Within DFT-LDA, ThCoAu (space group P63/mmc) (remark: doubtful: it includes the strain energy of another functional's geometry) is found to have a formation energy per atom of -0.28 eV/atom.
MgZn<sub>4</sub>S<sub>5</sub> (space group #160) was studied in DFT (PBE), where its formation energy per atom equals -1.03 eV/atom.
TiBr<sub>3</sub>Cl (space group #5) was studied in PBE+D3(BJ), where its formation energy per atom equals -1.46 eV/atom.
A sheet of VSn4S10 (space group C2/m) (1 layer) was studied in DFT-LDA (remark: doubtful: it includes the strain energy of another functional's geometry), where its formation energy per atom equals -0.53 eV/atom.
A sheet of ZrTiSe4 (space group P2/m) (1 layer) was studied in DFT-LDA (remark: doubtful: it includes the strain energy of another functional's geometry), where its formation energy per atom equals -1.20 eV/atom.
IrPtCu<sub>2</sub>Al<sub>8</sub> (space group #89) was studied in DFT (PBEsol), where its formation energy per atom equals -0.45 eV/atom.
NbWMo<sub>2</sub>S<sub>8</sub> (space group #25) was studied in PET-MAD-S 1.6 (machine-learned potential) (remark: doubtful: it includes the strain energy of another functional's geometry), where its formation energy per atom equals -1.03 eV/atom.
Within r2SCAN meta-GGA, InGa<sub>2</sub>Al<sub>2</sub>P<sub>5</sub> (space group #8) (remark: doubtful: it includes the strain energy of another functional's geometry) is found to have a formation energy per atom of -0.57 eV/atom.
NbTi<sub>3</sub>Si<sub>2</sub>Ge<sub>2</sub> (space group #47) was studied in DFT (PBEsol), where its formation energy per atom equals -0.52 eV/atom.
AgTe<sub>2</sub>Se (space group #139) was studied in DFT (PBE), where its formation energy per atom equals -0.03 eV/atom.
GST225 (Ge<sub>2</sub>Sb<sub>2</sub>Te<sub>5</sub>) (space group #8) was studied in DFT (PBEsol), where its formation energy per atom equals -0.06 eV/atom. Measurements on Ge2Sb2Te5 (layered tetradymite-like, P-3m1) find a formation enthalpy of -96.16 kJ/mol (298 K, silver-saturated, extrapolated from 455-505 K, EMF of galvanic cells).
rock-salt AgCl (space group Fm-3m) was studied in DFT (PBEsol), where its formation energy per atom equals -0.42 eV/atom. In experiments on AgCl (Fm-3m), the formation enthalpy is -127 kJ/mol (298 K).
Within PET-OMat-S (machine-learned potential), Ni<sub>3</sub>Zn<sub>2</sub>Sn<sub>2</sub> (space group #12) is found to have a formation energy per atom of -0.14 eV/atom.
Ag<sub>8</sub>S<sub>3</sub>O (space group #216) was studied in SevenNet-l3i5 (machine-learned potential), where its formation energy per atom equals -0.01 eV/atom.
HfZr3C4 (space group Pm-3m) was studied in DFT (PBE) (remark: doubtful: it includes the strain energy of another functional's geometry), where its formation energy per atom equals -0.95 eV/atom.
Within DFT-LDA, PbCdS2 (space group Pmn21) (remark: doubtful: it includes the strain energy of another functional's geometry) is found to have a formation energy per atom of -0.55 eV/atom.
Within DFT (PBEsol), Zr3CuAu3Pb2 (space group P-62m) is found to have a formation energy per atom of -0.25 eV/atom.
ScGaGeSiO7 (space group P1) was studied in r2SCAN meta-GGA, where its formation energy per atom equals -2.65 eV/atom.
Within r2SCAN meta-GGA, SnGe (space group #160) (remark: doubtful: it includes the strain energy of another functional's geometry) is found to have a formation energy per atom of 0.11 eV/atom.
Cs2Ca2Br5Cl (space group I4/mmm) was studied in PET-OMat-S+D3(BJ) (machine-learned potential), where its formation energy per atom equals -2.32 eV/atom.
Within DFT (PBEsol), Au10SbAs (space group R32) is found to have a formation energy per atom of 0.06 eV/atom.
Within DFT-LDA, Si<sub>3</sub>Ge<sub>2</sub>Sn (space group #156) (remark: doubtful: it includes the strain energy of another functional's geometry) is found to have a formation energy per atom of 0.08 eV/atom.
Within DFT-LDA, Nb<sub>2</sub>VSnO<sub>8</sub> (space group #44) is found to have a formation energy per atom of -2.66 eV/atom.
WZ aluminium arsenide was studied in r2SCAN meta-GGA, where its formation energy per atom equals -0.63 eV/atom. Experiment gives AlAs (F-43m) a formation enthalpy of -116.3 kJ/mol (298.15 K).
Within DFT (PBE), Ti<sub>3</sub>SnO<sub>8</sub> (space group #21) is found to have a formation energy per atom of -2.66 eV/atom.
Within SevenNet-0 (machine-learned potential), GeTiN<sub>2</sub>O (space group #4) is found to have a formation energy per atom of -1.24 eV/atom.
B<sub>2</sub>NP (space group #160) was studied in PET-MAD-S 1.6 (machine-learned potential), where its formation energy per atom equals -0.33 eV/atom.
Within DFT (PBE), copper aluminum selenide (CuAlSe<sub>2</sub>) (space group #38) (remark: doubtful: it includes the strain energy of another functional's geometry) is found to have a formation energy per atom of -0.35 eV/atom.
TiSnS<sub>4</sub> (space group #12) was studied in DFT-LDA, where its formation energy per atom equals -1.00 eV/atom.
zinc germanium dinitride (ZnGeN<sub>2</sub>) (space group #160) was studied in DFT (PBE) (remark: doubtful: it includes the strain energy of another functional's geometry), where its formation energy per atom equals 0.03 eV/atom.
A two-dimensional structure of MoSeTe (space group #160) (1-layer slab) was studied in rVV10 (remark: doubtful: it includes the strain energy of another functional's geometry), where its formation energy per atom equals -0.22 eV/atom.
Within PET-OMAD-S (machine-learned potential), TaNbP<sub>2</sub> (space group #7) is found to have a formation energy per atom of -1.07 eV/atom.